r2SCAN predicts that Sr7In3O2 (Cmmm, #65) (remark: the magnetic order is undecided) has a magnetic moment of 0.02 μB/atom. r2SCAN+rVV10 gives Ag2InAlSe4 (I-4, #82) a magnetic moment of 0.00 μB/atom. optB86b-vdW gives SnSi2As3 (C2/m, #12) a magnetic moment of 0.00 μB/atom. HSE06 gives Ca2CdP2 (Cmc2_1, #36) a magnetic moment of 0.00 μB/atom. r2SCAN predicts that Y3Mg2Cu3 (Cmcm, #63) (remark: the magnetic order is undecided) has a magnetic moment of 0.06 μB/atom. r2SCAN predicts that Zr15IrSi16 (C2, #5) has a magnetic moment of 0.00 μB/atom. r2SCAN predicts that Ba12PtAu6 (Im-3, #204) has a magnetic moment of 0.00 μB/atom. r2SCAN+U predicts that NiUO4 (Imma, #74) has a magnetic moment of 0.00 μB/atom. r2SCAN predicts that NpPd2Si2 (I4/mmm, #139) has a magnetic moment of 0.00 μB/atom. rev-vdW-DF2 predicts that Bi3InTe6 (R3m) has a magnetic moment of 0.00 μB/atom. HSE06 gives neodymium orthoferrite (NdFeO3) (remark: 4f moments left out) a magnetic moment of 0.00 μB/atom. r2SCAN gives BaIrZn2 (Cmcm) a magnetic moment of 0.00 μB/atom. PBE0 gives Zn7Hf8VF48 (R-3, #148) (remark: the magnetic order is undecided) a magnetic moment of 0.05 μB/atom. r2SCAN gives TiPtAl (P6_3/mmc, #194) a magnetic moment of 0.00 μB/atom. r2SCAN predicts that Zr26NbP27 (Fm-3m, #225) has a magnetic moment of 0.00 μB/atom. r2SCAN predicts that CaPd2As2 (I4/mmm, #139) has a magnetic moment of 0.00 μB/atom. r2SCAN gives CeMn4Al8 (I4/mmm, #139) a magnetic moment of 0.00 μB/atom. r2SCAN predicts that rock-salt YBi has a magnetic moment of 0.00 μB/atom. r2SCAN gives Ti4ZnAl11 (P4/mmm) a magnetic moment of 0.00 μB/atom. optB86b-vdW predicts that Cu6ZnGe (P-6m2, #187) has a magnetic moment of 0.00 μB/atom. r2SCAN gives Nb2Mn (I4/mmm) a magnetic moment of 0.00 μB/atom. r2SCAN gives Y2Zn17 (R-3m, #166) a magnetic moment of 0.00 μB/atom. r2SCAN predicts that GdNiGa3Ge (I4mm, #107) has a magnetic moment of 0.00 μB/atom. r2SCAN predicts that YZr2Sn (Cmcm) has a magnetic moment of 0.00 μB/atom.